When Mo(CO)6 adsorbed on a full inhibitor layer of benzotriazole (bound by benzotriazole + OH* → C6H4N3* + H2O; 3.6 per nm²), less one molecule per cell, on a-Al$_{2}$O$_{3}$ (7.2 OH/nm²) (1.11 nm² periodic slab model) is calculated with r2SCAN+rVV10 (remark: one patch of a glass that a learned potential made; the slab has a lower form), the shortest carbon–hydrogen distance, from the molecule to the surface is 2.52 Å, the height of the precursor Mo atom above the topmost heavy atom of the undisturbed layer is 0.0 Å and the Bader charge of the adsorbate is -0.05 e.
When tricarbonyl(trimethylenemethane)ruthenium adsorbed on a full inhibitor layer of HCOOH (bound by HCOOH + NH2* → CHO2* + NH3; 4.3 per nm²) on amorphous Si3N4 with 4.3 NH2 and 4.3 NH per nm² (1.16 nm² cell) is calculated with r2SCAN+rVV10 (remark: one patch of a glass that a learned potential made; the slab has a lower form), the shortest carbon–hydrogen distance, from the molecule to the surface is 2.47 Å, the height of the precursor Ru atom above the topmost heavy atom of the undisturbed layer is 1.7 Å and the Bader charge of the adsorbate is 0.01 e.
We ran r2SCAN+rVV10 on 3-hexyne adsorbed on Si(100)-(2×1), with one H on each dimer atom (1.18 nm² cell) and found that its shortest carbon–hydrogen distance, from the molecule to the surface is 2.66 Å.
When dicarbonyl(cyclopentadienyl)cobalt adsorbed on SiOCH, modeled as methylated amorphous SiO$_{2}$ with 2.8 Si-CH$_{3}$ and 1.4 OH per nm² (1.45 nm² periodic slab model) is calculated with r2SCAN+rVV10 (remark: one patch of a glass that a learned potential made; the slab may have a lower form), the shortest carbon–hydrogen distance, from the molecule to the surface is 2.50 Å and the Bader charge of the adsorbate is 0.03 e.
When C6H6 adsorbed on a-HfO$_{2}$ (6.7 OH/nm²) (1.19 nm² periodic slab model) is calculated with r2SCAN+rVV10 (remark: one patch of a glass that a learned potential made), the shortest carbon–hydrogen distance, from the molecule to the surface is 2.27 Å and the Bader charge of the adsorbate is 0.02 e.
When bis(ethylcyclopentadienyl)ruthenium adsorbed on a full inhibitor layer of acetylacetone (enol) (bound by Hacac + OH* → C5H7O2* + H2O; 3.1 per nm²), less one molecule per cell, on amorphous Ta2O5 with 4.7 OH per nm² (1.27 nm² cell) is calculated with r2SCAN+rVV10 (remark: one patch of a glass that a learned potential made; the slab has a lower form), the shortest carbon–hydrogen distance, from the molecule to the surface is 2.15 Å, the height of the precursor Ru atom above the topmost heavy atom of the undisturbed layer is -1.2 Å and the Bader charge of the adsorbate is 0.03 e.